Computed values

1. TiV3O9 (C2/m): r2SCAN+U bulk elastic modulus 151 GPa
2. NdMn₂Ge₂ (I4/mmm): r²SCAN bulk elastic modulus 82 GPa
3. NaGaP (C2/m): r²SCAN bulk elastic modulus 43 GPa
4. Zr2GaN (P63/mmc): r²SCAN bulk elastic modulus 156 GPa
5. Zr₃Fe₈Al (R3m): r²SCAN bulk elastic modulus 141 GPa
6. BaAl₂O₄ (P2₁/c): r²SCAN bulk elastic modulus 91 GPa
7. PbZr₁₅O₃₂ (P1): r²SCAN bulk elastic modulus 180 GPa
8. Ti4ZnBi2 (I4/mcm): r2SCAN+rVV10 bulk elastic modulus 83 GPa
9. Cs₂SnTe₄ (Pnma): r2SCAN+rVV10 bulk elastic modulus 16 GPa
10. Li2Zn2Mo3O12 (P-1): r2SCAN+U bulk elastic modulus 68 GPa
11. HgRh₂S₄ (Fd3̄m): r²SCAN bulk elastic modulus 108 GPa
12. Hf₇N₈ (P1̄): r2SCAN+rVV10 bulk elastic modulus 255 GPa
13. Hf2Ge (Pnma): r²SCAN bulk elastic modulus 134 GPa
14. Gd₂AgIn₃ (Pmm2): r²SCAN bulk elastic modulus 67 GPa
15. Ti₄Ta₂Ge₅ (Ibam): r²SCAN bulk elastic modulus 156 GPa
16. Ag₈Hg₈MnSb₇Se₁₆ (P1): r2SCAN+rVV10 bulk elastic modulus 22 GPa
17. NiZnSb2 (P-3m1): r²SCAN bulk elastic modulus 86 GPa
18. BaGa₄Se₇ (Pc): r²SCAN bulk elastic modulus 31 GPa
19. Sr₄V₄O₁₁ (C2): r²SCAN bulk elastic modulus 103 GPa
20. ScTi2N2 (C2/m): r²SCAN bulk elastic modulus 180 GPa
21. GdPdIn (P6̄2m): r²SCAN bulk elastic modulus 93 GPa
22. NiC₈O₂N₆H₁₂S₂ (P2₁/c): r2SCAN+rVV10 bulk elastic modulus 13 GPa
23. Y₁₀CoAl₃ (P6₃/mmc): r2SCAN+rVV10 bulk elastic modulus 51 GPa
24. Hf2CoAl3 (P63/mmc): r²SCAN bulk elastic modulus 137 GPa